| compound | space group | system | measured | theory | remark | result |
|---|---|---|---|---|---|---|
| RuCo3Cu | R3m, No. 160 | - | - | GGA-PBEsol | - | transverse speed of sound in a polycrystal 3.268 km/s; elastic Debye temperature 483.4 K |
| LiCuAl2Se4 | I-42m, No. 121 | - | - | r²SCAN | - | mean electron effective mass 0.21 m_e |
| LiTl2FeF6 | Fm-3m, No. 225 | neutral F self-interstitial (F(i)), 30-atom supercell | - | HSE | - | computed widest gap near the Fermi level 1.244 eV; computed gap between filled and empty levels 1.244 eV; net spin moment of the cell 16 μB; largest spin moment on one atom 4.245 μB |
| SiTe2 (silicon ditelluride) | P21/c, No. 14 | nanosheet, thickness of 2 layers | - | GGA-PBEsol | - | computed smallest direct gap 1.393 eV |
| YScIrNi | F-43m | - | - | HSE12s | - | density of states within about 0.4 eV of the Fermi level 0.435 states/eV per atom |
| Ra2LuMoO6 | I4/mmm, No. 139 | N incorporated on the O sublattice (N(O)), 1 of 18 replaced | - | GGA-PBEsol | - | density of states within about 0.4 eV of the Fermi level 0.304 states/eV per atom |
| zinc-blende BeS | F-43m | Bi substituting for Be, 3.7% Bi | - | GGA-PBEsol | doubtful: the moment doesn't fit the electron count, so bands are partly filled on this k-mesh | net spin moment of the cell 0.548 μB; largest spin moment on one atom 0.058 μB |
| NbAu4 | I4/m, No. 87 | - | - | GGA-PBEsol | - | volume 17.0 Å³/atom |
| IrNiCu4Ag | Cm, No. 8 | - | - | vdW-DF-C09 | doubtful: it includes the strain energy of another functional's geometry | formation energy 0.18 eV/atom |
| LaRuPdSi2 | I-4m2, No. 119 | Y incorporated on the La sublattice (Y(La)), 1 of 9 replaced | - | HSE | - | substitution energy -0.20 eV |
| CaLa2CrO6 | R-3, No. 148 | - | - | r²SCAN | - | spin polarisation near the Fermi level 100 %; largest spin moment on one atom 1.827 μB |
| In2Au4BiSb | Amm2, No. 38 | - | - | r²SCAN | - | formation energy -0.11 eV/atom |
| ZrTi2N4 | Cmcm, No. 63 | - | - | vdW-DF3-opt1 | - | density of states within about 0.4 eV of the Fermi level 0.099 states/eV per atom |
| WMoC2 | Imm2, No. 44 | Si incorporated on the C sublattice (Si(C)) (next to 4 Mo and 2 W), 1 of 16 replaced | - | GGA-PBEsol | - | density of states within about 0.4 eV of the Fermi level 0.226 states/eV per atom |
| LaRhSn2 | Cmcm | (001) surface, 4.6 Å film | - | r2SCAN+SOC | - | density of states within about 0.2 eV of the Fermi level 0.776 states/eV per atom |
| TiMo8 | I4/mmm, No. 139 | - | - | HSE | - | density of states within about 0.4 eV of the Fermi level 0.412 states/eV per atom |
| Ba4Rh2AgAuN2 | I4/mmm | - | - | PET-OMat-S (machine-learned potential) | - | shear modulus (Hill average) 26.60 GPa; Young's modulus (Hill average) 68.84 GPa; highest zone-centre vibration of the computed cell 704.2 cm⁻¹; energy of mixing from Ba2RhAgN and Ba2RhAuN in the P4/mmm structure 0.015 meV/atom; Poisson's ratio (Hill average) 0.294; longitudinal speed of sound in a polycrystal 3.614 km/s |
| (0001) LaBiO3 surface | R-3, No. 148 | 9.9 Å thick | - | GGA-PBEsol | - | ionization energy 2.19 eV |
| (10-10) Y3MnAl3Si2 surface | P-62m, No. 189 | 11.8 Å thick | - | r²SCAN | not the ground state | work function 2.96 eV |
| (100) Ti4TaN4 surface | I4/m, No. 87 | 6.6 Å thick | - | HSE | - | density of states within about 0.2 eV of the Fermi level 0.343 states/eV per atom |
| InGaAl4P6 | P1, No. 1 | - | - | WC | doubtful | mean electron effective mass 0.33 m_e |
| Sr2ScBiO6 | R-3, No. 148 | - | - | r²SCAN | - | formation energy -2.67 eV/atom |
| (10-10) BaLaTe2 surface | R-3m, No. 166 | 4.0 Å thick | - | GGA-PBEsol | - | density of states within about 0.2 eV of the Fermi level 0.991 states/eV per atom |
| Zr3NbC4 | Cmmm, No. 65 | Mn incorporated on the Zr sublattice (Mn(Zr)) (site 1 of 2), 1 of 12 replaced | - | SevenNet-0 (machine-learned potential) | - | substitution energy 3.64 eV |
| RhNiP | P-62m, No. 189 | - | - | HSE03 | - | density of states within about 0.2 eV of the Fermi level 0.317 states/eV per atom |
| RbKAuSb | P21/m | neutral K vacancy, 32-atom cell | - | HSE | doubtful: the result may have an error that comes from the set-up or the analysis | largest spin moment on one atom 0.134 μB |
| stannite-type CZTS | - | Zr incorporated on the Sn sublattice (Zr(Sn)), 1 of 4 replaced | - | r²SCAN | - | substitution energy -3.05 eV |
| bcc tungsten | - | substitutional Ta (Ta(W)), 1 of 32 replaced | - | GGA-PBEsol | - | density of states within about 0.4 eV of the Fermi level 0.506 states/eV per atom |
| Sn5SiC2 | Pm, No. 6 | - | - | vdW-DF2 | - | density of states within about 0.4 eV of the Fermi level 0.303 states/eV per atom |
| HfO2 (hafnium oxide) | Pbcn, No. 60 | (010) slab, 11.4 Å thick | HfO2 (phase not stated): electron affinity 2.5 eV | HSE | - | electron affinity 2.13 eV |
| Cu2GeSeTe2 | Cmc21, No. 36 | neutral Ge-on-Se antisite (Ge(Se)), supercell size: 36 atoms, reference: pure elements | - | HSE | doubtful: it includes the strain energy of another functional's geometry | formation energy 1.39 eV |
| V4GaC2 | Cmcm, No. 63 | - | - | GGA-PBEsol | - | density of states within about 0.4 eV of the Fermi level 0.636 states/eV per atom |